Calculated properties

In experiments on bulk Si (diamond, Fd-3m), the smallest direct gap is 3.4 eV (approximate). Calculations on a (001)-oriented surface of Si (silicon) (hydrogen-terminated film, 9.6 Å thick) with DFT-HSE06 yield a calculated smallest direct gap of 2.019 eV. With DFT-PBEsol, we obtain for a (110)-oriented surface of CaSrPCl (P4/mmm) (12.1 Å thin film) a surface energy of 0.3 J/m2.